DFT results

crystal  symmetry  case  theory  remark  result
Ba3Pt7Sn2  C2/m  neutral Sn vacancy, 36-atom cell  HISS  -  electronic DOS in a window of about ±0.4 eV centered on the Fermi energy 0.314 states/eV per atom
Ca2ScTaO6  Fm-3m  -  HLE16  -  conduction-band effective mass 0.69 m₀
CrAl7  Fm-3m  neutral nitrogen interstitial, 32 atoms/cell  PBEsol+DMFT  -  maximum long-time d-shell magnetic moment in the paramagnetic phase 3.244 Bohr magnetons; instantaneous d-shell moment (maximum over sites) 3.529 Bohr magnetons
W3Cr  Fm-3m  -  SevenNet-l3i5 (machine-learned potential)  -  average volume per atom 15 Å3/atom
MnAuO3  P21/m  (100)-oriented surface, 13.3 Å thick film  LDA+U  not the ground state  largest local spin magnetic moment μ_spin 3.796 Bohr magnetons
BaGaF5  C2/c  -  HSE06+BSE  -  lowest direct exciton binding energy 2.121 eV; EX (lowest bright state) 6.462 eV; BSE refractive index at 589 nm 1.492
Pt2Sn2MoWS12  C2  -  rev-vdW-DF2  doubtful  reciprocal of the direction-averaged inverse hole effective mass 0.610 m₀
FeRh5Ga4  P4/mmm  (110)-oriented surface, 6.3 Å thick film  DFT (r2SCAN)  -  magnetization M 0.4 μ_B/atom